crystal & space group & system & functional & calculated band-gap energy [eV] \\
\hline
Sc$_{3}$Ru$_{2}$PdIn$_{3}$ (10$\bar{1}$0) & P$\bar{6}$2m & 19.8 Å thick & optB88-vdW & 0.00 \\